First-principles data

| Compound | Method | Remark | Vibrational thermal conductivity at 300 K [W/(m K)] |
|---|---|---|---|
| amorphous Co₄₄Fe₃₈Ta₁₁Zr₇ alloy | r2SCAN | a learned potential made the glass; some cells are partly ordered; this method failed its lab check | 0.70 |
| amorphous Fe₅₁B₂₆Co₂₃ alloy | r2SCAN | a learned potential made the glass; this method failed its lab check | 0.92 |
| a-Fe₅₆B₂₄Si₂₀ | r2SCAN | a learned potential made the glass; this method failed its lab check | 0.82 |
| amorphous Co₇₁B₁₆Nb₁₃ alloy | r2SCAN | a learned potential made the glass; this method failed its lab check | 0.88 |